First-principles data

PBEsol gives a random distribution of Hf on the Ti sublattice of orthorhombic titanium disilicide (space group Fddd) (24.8 defects per 100 lattice sites, i.e. 74% of the Ti sublattice) a typical distance from Ti to the nearest Ti of 3.30 Å, a typical distance from Ti to the nearest Hf of 3.27 Å, a typical distance from Ti to the nearest Si of 2.58 Å, a typical distance from Hf to the nearest Hf of 3.27 Å, a typical distance from Hf to the nearest Si of 2.64 Å and a typical distance from Si to the nearest Si of 2.55 Å.